Simulation summary

crystal & symmetry & case & theory & remark & result \\
\hline
AgCuZnGeTe4 & I-4, tetragonal & - & PET-MAD-S 1.6 (machine-learned potential) & - & shear modulus (Hill average) 18.71 GPa; Young's modulus (Hill average) 49.68 GPa; elastic constant C11 62.53 GPa; elastic constant C12 39.81 GPa; elastic constant C13 40.70 GPa; elastic constant C33 63.88 GPa \\
full-Heusler Co2MnSb & - & under 3 GPa & PBEsol & without LO-TO splitting & highest zone-center phonon 248 cm⁻¹ \\
KInC2O6 & R-3 & +1.6% biaxial strain in the (0001) plane, other dimensions held & LDA & - & energy relative to the unstrained cell 3.101 meV/atom; mean in-plane stress, positive in tension 2.876 GPa \\
KScSe2 & R-3m, rhombohedral & - & HISS & - & calculated smallest direct gap 3.638 eV \\
KAg3ZrSe4 & P-43m, cubic & uniaxially strained by -0.8% along [110] & r2SCAN & - & energy relative to the unstrained cell 0.016 meV/atom; uniaxial stress, positive in tension -0.020 GPa \\
Mg2Hg2Se3Te & R3m, rhombohedral & (11-20) biaxial strain, ε = -1% & PBEsol & without LO-TO splitting & highest zone-center phonon 306 cm⁻¹ \\
Hg3HfTi2N6 & C2/m, monoclinic & - & mBEEF & doubtful & electron effective mass 0.40 electron masses \\
CaGeIn4Se8 & R3m, rhombohedral & at the lattice parameters of CaGeIn4S8 & PBEsol & doubtful: a control may not isolate what it is meant to, or may not be quite as described & calculated band gap 0.0 eV \\
Pb2SnS2Te & P-3m1, trigonal & uniaxially strained by +2.4% along [0001] & r2SCAN & - & volume 29 Å³ per atom \\
PtCu3 & Pm-3m & +3% uniaxial strain along [110] & r2SCAN & - & volume 13 Å³ per atom \\
HfSnPtSe6 & R3, rhombohedral & (0001) biaxial strain, ε = -1.2% & PET-OMat-S+D3(BJ) (machine-learned potential) & without LO-TO splitting & highest zone-center phonon 229 cm⁻¹ \\
InAlN2 & Cm, monoclinic & - & r2SCAN & - & volume 13 Å³ per atom \\